Cu2ZnTiS4 (copper zinc titanium sulfide) (I-4)
functional: r2SCAN with spin-orbit coupling
electronic band gap E_g at the r²SCAN+SOC level: 0.87 eV

Dy3Co11B4 (dysprosium cobalt boride) (P6/mmm)
functional: PBE
remark: 4f moments left out
largest local moment: 1.67 μB
magnetisation μ_0M: 0.39 T
magnitude of the spin polarization at the Fermi level: 65 %
energy gain of the FM state over the most stable alternative spin configuration: 7 meV per magnetic atom
experiment: saturation moment per atom = 1.046 μB

LaTaO4 (C2/c)
functional: r2SCAN
modulus of elasticity in shear: 60 GPa
Young's modulus (Y): 157 GPa

Cs2Al2Sn3O10 (cesium aluminum tin oxide) (C2/m)
functional: r2SCAN
modulus of elasticity in shear: 59 GPa
Young's modulus (Y): 154 GPa

RbMn2O4 (rubidium manganese oxide) (Imma)
functional: the learned potential PET-OMATPES, at its own relaxed structure and not DFT's
volume after relaxation with a machine-learning potential only: 13.76 Å³/atom
formation energy after relaxation with a machine-learned potential only: -1.901 eV atom⁻¹
energy above hull after MLIP-only relaxation: 145 meV/atom

CsGeLuO4 (Pnma)
functional: HSEsol
mean atomic volume: 21 Å³/atom

H2K2MnN2 (Ibam)
functional: r2SCAN
calculated density: 2.68 g cm⁻³
decomposition energy ΔE_d (compound minus competing phases): 104 meV/atom
cohesive energy of the solid: 3.04 eV atom⁻¹

MgIrZn2 (I4/mmm)
functional: derived from the RPA on formation and cohesion (on PBEsol's orbitals)
ΔE_f per Mg atom (RPA): -1.21 eV

O6TeWZn (I222)
functional: r2SCAN
modulus of elasticity in shear: 16.6 GPa
Young's modulus (Y): 43 GPa

AlAsO4 (P2/c)
functional: AFQMC on cohesion (against r2SCAN)
AFQMC correction to E_coh: 0.04 eV atom⁻¹

ScZr2Sb (scandium zirconium antimonide) (P42/mmc)
functional: r2SCAN
largest local moment: 0.07 μB
magnetisation μ_0M: 0.01 T
magnitude of the spin polarization at the Fermi level: 0.0 %
energy gain of the FM state over the most stable alternative spin configuration: 0.0 meV per magnetic atom

LiSc2TaN4 (lithium scandium tantalum nitride) (I4/mmm), spin-paired calculation
functional: r2SCAN
mean atomic volume: 11 Å³/atom